## K₈(H₆TeO₆)(P₈O₂₄)·2H₂O (P-1)
r2SCAN meta-GGA results
energy of formation: -1.99 eV per atom

## Fe₂Pd₇ (Fmmm)
r2SCAN meta-GGA results
energy of formation: -0.16 eV per atom

## Cl₁₅CoTh₆ (Im-3m)
r²SCAN+rVV10 results
energy of formation: -2.23 eV per atom

## O₃PrRb₃ (Imma)
r2SCAN meta-GGA results
energy of formation: -1.99 eV per atom

## Ta2Sb2S7 (Imm2)
r²SCAN+rVV10 results
energy of formation: -0.70 eV per atom

## As₂MgPbZn (P3m1)
r2SCAN meta-GGA results
energy of formation: -0.38 eV per atom

## Ba3SrSn2 (Ibam)
r2SCAN meta-GGA results
energy of formation: -0.71 eV per atom

## Pt2PdGe (Fmmm)
r2SCAN meta-GGA results
energy of formation: -0.36 eV per atom

## Ca6Co(CN2)2N3 (P21212)
r2SCAN meta-GGA results
energy of formation: -0.97 eV per atom

## C7H8IN (P212121)
r²SCAN+rVV10 results
energy of formation: -0.05 eV per atom

## Au₂PtSc₄Zn (R-3m)
r2SCAN meta-GGA results
energy of formation: -0.87 eV per atom

## Y2Sc2Sn2N (I4/mmm)
r2SCAN meta-GGA results
energy of formation: -1.26 eV per atom

## I₃NPu₂ (C2/m)
r²SCAN+rVV10 results
energy of formation: -1.51 eV per atom

## Sr2CoPtO6 (P-1)
r²SCAN+U results
energy of formation: -1.85 eV per atom

## C₆H₈Cl₄N₄Pt (C2/c)
r²SCAN+rVV10 results
energy of formation: -0.28 eV per atom

## Cl₆CoNaRu (C2)
r²SCAN+U results
energy of formation: -1.14 eV per atom

## Cl₈K₃Na₃V (R-3m)
r²SCAN+U+rVV10 results
energy of formation: -2.04 eV per atom

## C11H9N3O4 (P21/m)
r²SCAN+rVV10 results
energy of formation: -0.30 eV per atom

## LiGaHfCl6 (P-31c)
r²SCAN+rVV10 results
energy of formation: -1.86 eV per atom

## Br₃GeITl₂ (I4mm)
r²SCAN+rVV10 results
energy of formation: -0.70 eV per atom

## Pr2Te4O11 (C2/c)
r2SCAN meta-GGA results
energy of formation: -1.95 eV per atom

## Al₁₂Cu₇La₂ (P-3)
r2SCAN meta-GGA results
energy of formation: -0.32 eV per atom

## Ga₂Mg₂SrZn₂ (R-3m)
r2SCAN meta-GGA results
energy of formation: -0.33 eV per atom

## AlNd₂Ni₂ (Immm)
r2SCAN meta-GGA results
energy of formation: -0.42 eV per atom

## Co₄NbSc (F-43m)
r2SCAN meta-GGA results
energy of formation: -0.11 eV per atom

## Cr₂H₂₄I₃N₉ (P6₃/mmc)
r²SCAN+rVV10 results
energy of formation: -0.54 eV per atom

## CeGa₃Pd (Cmcm)
r2SCAN meta-GGA results
energy of formation: -0.77 eV per atom

## AgF₈Na₂Pb (Cmmm)
r2SCAN meta-GGA results
energy of formation: -2.23 eV per atom

## CuOSbTe (Pbcm)
r2SCAN meta-GGA results
energy of formation: -0.53 eV per atom

## LaRh₂Sb (Pnma)
r2SCAN meta-GGA results
energy of formation: -0.86 eV per atom

## K₃NpPu₃Te₈ (R-3m)
r²SCAN+rVV10 results
energy of formation: -1.37 eV per atom

## Ir₂Mg₂Zr (Cmmm)
r2SCAN meta-GGA results
energy of formation: -0.58 eV per atom